We ran RPBE against the same structure relaxed again on CoCeB₄ in Pbam (compare: structure) and found that its energy in RPBE above the lower structure in its try's report is 60 meV per atom.
When aluminum orthophosphate (AlPO₄) in I4/m (compare: structure) is calculated with RPBE against the same structure relaxed again, the energy in RPBE above the lower structure in its try's report is 341 meV per atom.